DFT results

r2SCAN+U predicts that VOCl [I4/m] has a density ρ of 3.54 g/cm³ and a signed distance to the hull of all other phases (positive above) of 59 meV atom⁻¹. As measured, VOCl (FeOCl type, Pmmn) has a density of 3.44 g/cm³ (298 K, pycnometer).
DFT-r2SCAN gives Ba2LaZnTe2 [P-3m1] a density ρ of 5.14 g/cm³, a signed distance to the hull of all other phases (positive above) of 243 meV atom⁻¹, a cohesive energy of 3.62 eV atom⁻¹ and a density of states at the Fermi level of 0.58 per eV per atom.